Computed values

HSEsol gives LiTl2GaF6(11-20) (P-3m1, #164) (5.9 Å slab) an ionization potential of 8.03 eV.
LDA predicts that a 2D sheet of GeSbSe (C2/m, #12) (number of layers: 1) has an ionization potential of 4.75 eV.
HSE06 gives a (11-20)-oriented film of RbCrVCl6 (approx. thickness 9 Å, Br instead of the outermost Cl) an ionization potential of 5.77 eV.
HSE06 predicts that the (010) surface of AgZnGaSe3 (Cm) (6.0 Å film) has an ionization potential of 6.19 eV.
r2SCAN predicts that a (010) film of Cr2O3 (about 8 Å thick, with Al for the outermost Cr) has an ionization potential of 5.12 eV.
PBEsol predicts that In2Ga2N3As(11-20) (P3m1, #156) (5.3 Å slab) has an ionization potential of 5.14 eV.
In experiments on ZnTe (F-43m), the ionisation energy is 5.79 eV. HSEsol predicts that the (010) surface of zinc telluride (ZnTe) (Pmmn, #59) (6.6 Å slab) has an ionization potential of 5.83 eV.
HSE06 gives a 2D sheet of MoTlOCl4 (C2, #5) (number of layers: 1) an ionization potential of 7.26 eV.